Calculated properties

Q: What does a learned potential, harmonic, on a structure that the potential relaxed and DFT didn't give for NaSiBO4 (P6_3)?
A: The lowest Γ-point optical phonon frequency from a machine-learned potential (negative if imaginary) is 64 cm^-1, the highest zone-centre mode wavenumber from an ML force field neglecting LO/TO splitting is 1197 cm^-1, the minimum phonon frequency over cell-doubling q-points with a machine-learned interatomic potential (negative values denote imaginary frequencies) is 47 cm^-1, the frequency of the most unstable phonon mode with a machine-learned interatomic potential (negative, or 0 if all modes are stable) is 0 cm^-1, the highest phonon frequency from a machine-learned interatomic potential is 1261 cm^-1 and the first moment of the normalised phonon DOS from a machine-learned potential is 553 cm^-1.

Q: What does a learned potential, harmonic, on a structure that the potential relaxed and DFT didn't give for ZrSe2S (Pnma)?
A: The lowest Γ-point optical phonon frequency from a machine-learned potential (negative if imaginary) is 18 cm^-1, the highest zone-centre mode wavenumber from an ML force field neglecting LO/TO splitting is 367 cm^-1, the minimum phonon frequency over cell-doubling q-points with a machine-learned interatomic potential (negative values denote imaginary frequencies) is 12 cm^-1, the frequency of the most unstable phonon mode with a machine-learned interatomic potential (negative, or 0 if all modes are stable) is 0 cm^-1, the highest phonon frequency from a machine-learned interatomic potential is 367 cm^-1 and the first moment of the normalised phonon DOS from a machine-learned potential is 187 cm^-1.

Q: What does a learned potential, harmonic, on a structure that the potential relaxed and DFT didn't give for SnSrBaO4 (C2/m)?
A: The lowest Γ-point optical phonon frequency from a machine-learned potential (negative if imaginary) is 84 cm^-1, the highest zone-centre mode wavenumber from an ML force field neglecting LO/TO splitting is 747 cm^-1, the minimum phonon frequency over cell-doubling q-points with a machine-learned interatomic potential (negative values denote imaginary frequencies) is 9 cm^-1, the frequency of the most unstable phonon mode with a machine-learned interatomic potential (negative, or 0 if all modes are stable) is 0 cm^-1, the highest phonon frequency from a machine-learned interatomic potential is 791 cm^-1 and the first moment of the normalised phonon DOS from a machine-learned potential is 281 cm^-1.

Task: estimate the a learned potential, harmonic, on a structure that the potential relaxed and DFT didn't result for Ti3RbO5N (C2/m).
Answer: lowest Γ-point optical phonon frequency from a machine-learned potential (negative if imaginary) 45 cm^-1, highest zone-centre mode wavenumber from an ML force field neglecting LO/TO splitting 755 cm^-1, minimum phonon frequency over cell-doubling q-points with a machine-learned interatomic potential (negative values denote imaginary frequencies) 11 cm^-1, frequency of the most unstable phonon mode with a machine-learned interatomic potential (negative, or 0 if all modes are stable) 0 cm^-1, highest phonon frequency from a machine-learned interatomic potential 887 cm^-1 and first moment of the normalised phonon DOS from a machine-learned potential 377 cm^-1

Task: estimate the PET-OMat, harmonic (on a structure that the potential relaxed and DFT didn't) result for Fe2BiCsO5 (P2/c).
Answer: lowest Γ-point optical phonon frequency from a machine-learned potential (negative if imaginary) 51 cm^-1, highest zone-centre mode wavenumber from an ML force field neglecting LO/TO splitting 706 cm^-1, minimum phonon frequency over cell-doubling q-points with a machine-learned interatomic potential (negative values denote imaginary frequencies) 36 cm^-1, frequency of the most unstable phonon mode with a machine-learned interatomic potential (negative, or 0 if all modes are stable) 0 cm^-1, highest phonon frequency from a machine-learned interatomic potential 717 cm^-1 and first moment of the normalised phonon DOS from a machine-learned potential 271 cm^-1

Q: What does a learned potential, harmonic, on a structure that the potential relaxed and DFT didn't give for Cr2Al2Bi2O9 (Pbam)?
A: The lowest Γ-point optical phonon frequency from a machine-learned potential (negative if imaginary) is 53 cm^-1, the highest zone-centre mode wavenumber from an ML force field neglecting LO/TO splitting is 942 cm^-1, the minimum phonon frequency over cell-doubling q-points with a machine-learned interatomic potential (negative values denote imaginary frequencies) is 50 cm^-1, the frequency of the most unstable phonon mode with a machine-learned interatomic potential (negative, or 0 if all modes are stable) is 0 cm^-1, the highest phonon frequency from a machine-learned interatomic potential is 951 cm^-1 and the first moment of the normalised phonon DOS from a machine-learned potential is 405 cm^-1.

Q: What does PET-MAD, harmonic (on a structure that the potential relaxed and DFT didn't) give for NbNBr (R-3m)?
A: The lowest Γ-point optical phonon frequency from a machine-learned potential (negative if imaginary) is 56 cm^-1, the highest zone-centre mode wavenumber from an ML force field neglecting LO/TO splitting is 569 cm^-1, the minimum phonon frequency over cell-doubling q-points with a machine-learned interatomic potential (negative values denote imaginary frequencies) is 12 cm^-1, the frequency of the most unstable phonon mode with a machine-learned interatomic potential (negative, or 0 if all modes are stable) is 0 cm^-1, the highest phonon frequency from a machine-learned interatomic potential is 578 cm^-1 and the first moment of the normalised phonon DOS from a machine-learned potential is 250 cm^-1.

Task: estimate the PET-OMat, harmonic, on a structure that the potential relaxed and DFT didn't result for BaLuCuFeO5 (P4mm) (element: Fe).
Answer: lowest Γ-point optical phonon frequency from a machine-learned potential (negative if imaginary) 74 cm^-1, highest zone-centre mode wavenumber from an ML force field neglecting LO/TO splitting 605 cm^-1, minimum phonon frequency over cell-doubling q-points with a machine-learned interatomic potential (negative values denote imaginary frequencies) -115 cm^-1, frequency of the most unstable phonon mode with a machine-learned interatomic potential (negative, or 0 if all modes are stable) -115 cm^-1 and highest phonon frequency from a machine-learned interatomic potential 661 cm^-1

Q: What does PET-OMat, harmonic (on a structure that the potential relaxed and DFT didn't) give for ReCuBa2O6 (Fm-3m)?
A: The lowest Γ-point optical phonon frequency from a machine-learned potential (negative if imaginary) is -44 cm^-1, the highest zone-centre mode wavenumber from an ML force field neglecting LO/TO splitting is 731 cm^-1, the minimum phonon frequency over cell-doubling q-points with a machine-learned interatomic potential (negative values denote imaginary frequencies) is -32 cm^-1, the frequency of the most unstable phonon mode with a machine-learned interatomic potential (negative, or 0 if all modes are stable) is -44 cm^-1 and the highest phonon frequency from a machine-learned interatomic potential is 731 cm^-1.

Task: estimate the PET-MAD, harmonic (on a structure that the potential relaxed and DFT didn't) result for OH2SeCl2 (P1).
Answer: lowest Γ-point optical phonon frequency from a machine-learned potential (negative if imaginary) 74 cm^-1, highest zone-centre mode wavenumber from an ML force field neglecting LO/TO splitting 3681 cm^-1, minimum phonon frequency over cell-doubling q-points with a machine-learned interatomic potential (negative values denote imaginary frequencies) 10 cm^-1 and highest phonon frequency from a machine-learned interatomic potential 3699 cm^-1

Q: What does a learned potential, harmonic, on a structure that the potential relaxed and DFT didn't give for Ge3SeS5 (Cc)?
A: The lowest Γ-point optical phonon frequency from a machine-learned potential (negative if imaginary) is 35 cm^-1, the highest zone-centre mode wavenumber from an ML force field neglecting LO/TO splitting is 448 cm^-1, the minimum phonon frequency over cell-doubling q-points with a machine-learned interatomic potential (negative values denote imaginary frequencies) is 16 cm^-1, the frequency of the most unstable phonon mode with a machine-learned interatomic potential (negative, or 0 if all modes are stable) is 0 cm^-1, the highest phonon frequency from a machine-learned interatomic potential is 454 cm^-1 and the first moment of the normalised phonon DOS from a machine-learned potential is 232 cm^-1.

Task: estimate the a learned potential, harmonic, on a structure that the potential relaxed and DFT didn't result for ScYO3 (Pnma).
Answer: lowest Γ-point optical phonon frequency from a machine-learned potential (negative if imaginary) 96 cm^-1, highest zone-centre mode wavenumber from an ML force field neglecting LO/TO splitting 681 cm^-1, minimum phonon frequency over cell-doubling q-points with a machine-learned interatomic potential (negative values denote imaginary frequencies) 48 cm^-1, frequency of the most unstable phonon mode with a machine-learned interatomic potential (negative, or 0 if all modes are stable) 0 cm^-1, highest phonon frequency from a machine-learned interatomic potential 776 cm^-1 and first moment of the normalised phonon DOS from a machine-learned potential 352 cm^-1